First-principles data

Q: What does optB86b-vdW give for hR3-calcium disilicide?
A: The formation energy is -0.4 eV per atom.
Experiment gives CaSi2 (C12, R-3m) a formation enthalpy of -0.522 eV/atom (298 K).